DFT results

## NiAs-type MgTe, +4.5% shear, axes [1-100] and [11-20]
DFT-PBEsol results
computed Eg: 0.82 eV
measured: unstrained MgTe (phase not stated): band gap = 3.6 eV

## Ba1 Fe1 O6 Se1 (P312)
SevenNet-l3i5 (machine-learned potential) results
min. optical phonon freq. at Γ (imag. as negative): 88.72 cm^-1

## IrPd3 (I4/mmm)
SOGGA results
product of resistivity and electron mean free path in the ab plane: 5.320 10⁻¹⁶ Ω m²
ρλ product along [001]: 8.740 10⁻¹⁶ Ω m²

## Co1 Ti3 (Immm), +3% shear, axes [100] and [001]
DFT-r2SCAN results
DOS within ~0.2 eV of EF: 1.089 states/eV per atom
Fermi-surface average of vF: 2.551 10⁵ m/s
strain energy: 2.802 meV atom⁻¹
shear stress component: 2.019 GPa

## Pb3 S1 Se3 Sn1 (Cm)
DFT-r2SCAN results
min. optical phonon freq. at Γ (imag. as negative): 24.26 cm^-1

## Y2CoCuC (P4/mmm)
PBEsol+DMFT results
max. long-lived d moment (PM state): 0.125 Bohr magnetons
largest instantaneous d-shell moment m_inst: 1.475 Bohr magnetons
QP mass enhancement: 1.157

## chalcopyrite CuGaSe2 (I-42d), +1% biaxial strain in the (100) plane, other dimensions held
DFT-r2SCAN results
strain energy: 2.065 meV atom⁻¹
mean biaxial stress (tension positive): 1.471 GPa

## Ba2 S6 Ti1 Zr1 (Fm-3m)
DFT-r2SCAN results
computed minimum direct energy gap: 0.272 eV

## TiSnPtS6 (P3m1), +1.8% shear strain between [1-100] and [11-20]
rVV10 results
remark: doubtful: the cells may differ in a second way, such as a distortion that only some of them made, so their differences needn't come from the stated change
min. optical phonon freq. at Γ (imag. as negative): 24.25 cm^-1

## Al1 H1 K1 Sb1 (R3m)
DFT-PBEsol results
static dielectric constant κ: 10.2

## Ag1 Lu2 Pd1 (P4/mmm)
rev-vdW-DF2 results
ΔHf: -0.63 eV/atom

## Br1 Cl2 Rb1 (R-3m)
DFT-PBEsol results
mean atomic volume: 29.7 A^3/atom

## As2 Mo1 (C2/m), +3% uniaxial deformation along [001]
MGGAC results
DOS within ~0.2 eV of EF: 0.256 states/eV per atom

## Ag1 Al1 S2 (P-4m2), at a pressure of 1 GPa
r²SCAN+D3(BJ)-ATM results
static dielectric constant κ: 7.4

## Se3 Ta2 (P2_1/m), ε_biax = -3% in the (010) plane
PET-OMat-S (machine-learned potential) results
remark: without LO-TO splitting
highest optical phonon frequency at Γ: 279 cm^-1

## Ge6 S1 Te5 (P-3m1)
MN15-L results
computed minimum direct energy gap: 0.325 eV